DFT results

- EtSH adsorbed on Si(100)-(2×1), with one Cl on each dimer atom, coverage 0.85 per nm², intact: RPBE-D3//r²SCAN+rVV10 (remark: not checked against measurements) adsorption energy E_ads (negative = exothermic) -0.25 eV